Formula, Symmetry, Method, Density of states within about 0.4 eV of the Fermi level [states/eV per atom]
monoclinic Ca3Mg2NbO6, C2, LDA (VWN), 0.445